We ran LDA on Sn-substituted ZrO₂ with the tetragonal P42/nmc structure and an Sn cation fraction of 6.25% (stress-free, one quasi-random Zr30Sn2O64 cell) (remark: the same calculation in r2SCAN+rVV10 missed its lab check) and found that its energy relative to the polar Pca21 phase is 9.5 meV per formula unit. When tetragonal BMo₂ (r2SCAN structure) is calculated with GGA-PBEsol (remark: the lattice has imaginary phonons at 295 K in one or more functionals), the ballistic conductance per area (across the (001) plane) is 1.10 ×10¹⁵ S/m², the ballistic conductance per area (across the (100) plane) is 0.914 ×10¹⁵ S/m², the ballistic conductance per area (across the (110) plane) is 0.969 ×10¹⁵ S/m², the ballistic conductance per area (across the (101) plane) is 1.05 ×10¹⁵ S/m² and the ballistic conductance per area (across the (111) plane) is 1.05 ×10¹⁵ S/m².